H-terminated Si(110) (one H per surface Si atom), etch step (*Si)(*SiH)2Si(OH) + H2O(g) + H2O(g) → (*SiH)2Si(OH)2 + *SiH + H2O(g) (H2O breaking the Si-Si back bond, with a second H2O as the proton's relay), 1.25 nm² surface cell
functional: transition-state theory on HSE06-D3(BJ)//r2SCAN+rVV10 with a CCSD(T) cluster correction
remark: r2SCAN+rVV10 missed its lab check on barriers; a higher saddle may lie on the way
log₁₀ of the surface reaction rate constant k (s⁻¹) from the adsorbed state at 25 °C: -19.6
log₁₀ of the surface reaction rate constant k (s⁻¹) from the adsorbed state at 250 °C: -6.6
log₁₀ of the surface reaction rate constant k (s⁻¹) from the adsorbed state at 600 °C: 0.2

otherwise Cl-covered Si(001)-2×1 with rebonded SB steps, reaction CH3* + H* → CH4(g) (recombinative desorption) at two neighbouring rebonded atoms at a step's foot (Ge-CH3 and Ge-H), 4.73 nm² cell
functional: transition-state theory on rev-vdW-DF2//r2SCAN+rVV10
remark: r2SCAN+rVV10 missed its lab check on barriers; a state with two lone dangling bonds may have a lower, spin-polarized form
lg(k/s⁻¹) at 400 °C: -2.5
lg(k/s⁻¹) at 600 °C: 1.1
lg(k/s⁻¹) at 800 °C: 3.4
lg(k/s⁻¹) at 1000 °C: 5.0

amorphous SiO$_{2}$ surface bearing 4.1 OH groups per nm², reaction O-H* + Si2Cl6 → O-Si(SiCl3)Cl2* + HCl (first ligand exchange; SiCl3 = trichlorosilyl), 1.45 nm² surface cell
functional: transition-state theory on rev-vdW-DF2//r2SCAN+rVV10
remark: r2SCAN+rVV10 missed its lab check on barriers; one patch of a glass that a learned potential made
log10 k (s⁻¹) for barrier crossing from the adsorbed state, 300 °C: 4.2
log10 k (s⁻¹) for barrier crossing from the adsorbed state, 400 °C: 5.3

hydroxylated monoclinic HfO2(-111), with 2.3 terminal OH and 2.3 bridging OH per nm², reaction O-Hf(NEtMe)3* + O3 → O-Hf(NEtMe)2(NMeCHMe-OOOH)* (oxidant's insertion; following O-H* + Hf(NEtMe)4 → O-Hf(NEtMe)3* + HNEtMe; the grafted Hf is bonded to two O of the surface), 1.31 nm² cell
functional: transition-state theory on r2SCAN+rVV10
remark: not checked against measurements; a barrierless path may exist; a higher saddle may lie on the way; a lower path may exist; a spin crossing wasn't calculated; one determinant describes ozone poorly
log10 of the rate constant in s⁻¹ from an intermediate at 100 °C: 1.9
log10 of the rate constant in s⁻¹ from an intermediate at 200 °C: 4.1
log10 of the rate constant in s⁻¹ from an intermediate at 300 °C: 5.5
log10 of the rate constant in s⁻¹ from an intermediate at 400 °C: 6.5

clean (0001) surface of Ru, reaction W(CO)6 → W(CO)5* + CO* (dissociative adsorption), 1.01 nm² surface cell
functional: transition-state theory on r2SCAN+rVV10
remark: this method missed its lab check on barriers; a lower path may exist
log10 of the rate constant in s⁻¹ from an intermediate at 100 °C: 9.3
log10 of the rate constant in s⁻¹ from an intermediate at 200 °C: 10.0
log10 of the rate constant in s⁻¹ from an intermediate at 300 °C: 10.5
log10 of the rate constant in s⁻¹ from an intermediate at 400 °C: 10.8

bare β-Si$_{3}$N$_{4}$(10$\bar{1}$0) slab, etch step HCl(g) → Cl (on 1 Si) + H (on 1 N) (HCl splitting its H-Cl bond, starting over Si and N), 1.32 nm² surface cell
functional: transition-state theory on r2SCAN+rVV10
remark: not checked against measurements; a barrierless path may exist
log₁₀ of the surface reaction rate constant k (s⁻¹) from the adsorbed state at 25 °C: 10.5
log₁₀ of the surface reaction rate constant k (s⁻¹) from the adsorbed state at 250 °C: 11.4
log₁₀ of the surface reaction rate constant k (s⁻¹) from the adsorbed state at 600 °C: 11.8

(0001) surface of Al$_{0.25}$Ga$_{0.75}$N, hydrogen-terminated away from the reaction site, reaction CH3* + H* → CH4(g) (recombinative desorption) at two neighbouring top atoms (Ga-CH3 and Ga-H), H on 3 of every 4 surface atoms, 1.04 nm² slab cell
functional: transition-state theory on rev-vdW-DF2//r2SCAN+rVV10
remark: r2SCAN+rVV10 missed its lab check on barriers; one random arrangement of the alloy
lg(k/s⁻¹) at 700 °C: 1.3
lg(k/s⁻¹) at 900 °C: 3.3
lg(k/s⁻¹) at 1100 °C: 4.7

(0001) face of 4H-SiC with one hydrogen atom bonded to every surface silicon atom, etch step (*C)3SiH + HF(g) + HF(g) → (*C)3SiF + HF(g) + H2(g) (HF replacing H, with a second HF as the proton's relay), 0.98 nm² surface cell
functional: transition-state theory on r2SCAN+rVV10
remark: this method missed its lab check on barriers; on the hexagonally stacked one of this polytype's two terraces
log₁₀ of the surface reaction rate constant k (s⁻¹) from the adsorbed state at 25 °C: -12.8
log₁₀ of the surface reaction rate constant k (s⁻¹) from the adsorbed state at 250 °C: -2.9
log₁₀ of the surface reaction rate constant k (s⁻¹) from the adsorbed state at 600 °C: 2.3

bare rutile TiO2(110), reaction HfCl4 → HfCl3* + Cl* (dissociative adsorption), 1.15 nm² surface cell
functional: transition-state theory on r2SCAN+rVV10
remark: this method missed its lab check on barriers; sensitive to the slab's thickness
log10 k (s⁻¹) for barrier crossing from the adsorbed state, 100 °C: 8.8
log10 k (s⁻¹) for barrier crossing from the adsorbed state, 200 °C: 9.9
log10 k (s⁻¹) for barrier crossing from the adsorbed state, 300 °C: 10.5
log10 k (s⁻¹) for barrier crossing from the adsorbed state, 400 °C: 11.0

Ge(001)-2×1, otherwise covered with H, at −3.0% in-plane strain, reaction Cl* + H* → HCl(g) (recombinative desorption) at neighbouring atoms of two dimers in one row (Ge-Cl and Ge-H), 2.41 nm² surface cell
functional: transition-state theory on rev-vdW-DF2//r2SCAN+rVV10
remark: r2SCAN+rVV10 missed its lab check on barriers; a lower path may exist; the products lie above the transition state; the saddle may be that of another motion
lg(k/s⁻¹) at 300 °C: 0.2
lg(k/s⁻¹) at 400 °C: 2.3
lg(k/s⁻¹) at 500 °C: 3.9

otherwise bare GaN(11$\bar{2}$0), reaction C2H5* + H* → C2H6(g) (recombinative desorption) at two bonded surface atoms (Ga-C2H5 and N-H), 1.14 nm² surface cell
functional: transition-state theory on HSE06-D3(BJ)//r2SCAN+rVV10
remark: r2SCAN+rVV10 missed its lab check on barriers
lg(k/s⁻¹) at 700 °C: 3.0
lg(k/s⁻¹) at 900 °C: 4.7
lg(k/s⁻¹) at 1100 °C: 6.0

clean Si(001)-2×1, with its top layer of Ge, reaction As (second layer) + Ge (top layer) → As (top layer) + Ge (second layer) (direct exchange between the top two layers; the two bonded atoms swap places directly, with no adatom or vacancy to help), 2.36 nm² cell
functional: transition-state theory on RPBE//r2SCAN+rVV10
remark: not checked against measurements; its electronic state is in doubt
lg(k/s⁻¹) at 400 °C: 3.9
lg(k/s⁻¹) at 600 °C: 6.1
lg(k/s⁻¹) at 800 °C: 7.4
lg(k/s⁻¹) at 1000 °C: 8.4

LaF3(0001), ligand transfer F* + TiCl4 → Cl* + TiFCl3, which hands Cl to a top La atom (originally bonded to 9 F), 1.33 nm² cell
functional: transition-state theory on HSE06-D3(BJ)//r2SCAN+rVV10
remark: r2SCAN+rVV10 missed its lab check on barriers; a higher saddle may lie on the way; other bonds change too; the products lie above the transition state; the saddle may be that of another motion
log10 k (k in s⁻¹) at 150 °C, starting from the adsorbed state: 8.1
log10 k (k in s⁻¹) at 250 °C, starting from the adsorbed state: 8.9
log10 k (k in s⁻¹) at 350 °C, starting from the adsorbed state: 9.4

clean Si(001)-2×1 at an in-plane strain of −3.0%, reaction As (adatom) + Si (top layer) → As (top layer) + Si (adatom) (an adatom's exchange into the top layer), 2.22 nm² surface cell
functional: transition-state theory on rev-vdW-DF2//r2SCAN+rVV10
remark: not checked against measurements; a bare dimer is flat rather than buckled in some state
lg(k/s⁻¹) at 400 °C: 5.8
lg(k/s⁻¹) at 600 °C: 7.4
lg(k/s⁻¹) at 800 °C: 8.4
lg(k/s⁻¹) at 1000 °C: 9.1

amorphous InGaZnO4 with 6.9 OH per nm², reaction O-H* + O-Hf(NEtMe)3* → (O)2Hf(NEtMe)2* + HNEtMe (later ligand exchange; following O-H* + Hf(NEtMe)4 → O-Hf(NEtMe)3* + HNEtMe; the grafted Hf is bonded to two O of the surface), 1.16 nm² cell
functional: transition-state theory on HSE06-D3(BJ)//r2SCAN+rVV10
remark: r2SCAN+rVV10 missed its lab check on barriers; a higher saddle may lie on the way; may be largely strain; one patch of a glass that a learned potential made; the products lie above the transition state
lg(k/s⁻¹), path start → TS, at 100 °C: 8.0
lg(k/s⁻¹), path start → TS, at 200 °C: 8.9
lg(k/s⁻¹), path start → TS, at 300 °C: 9.6
lg(k/s⁻¹), path start → TS, at 400 °C: 10.0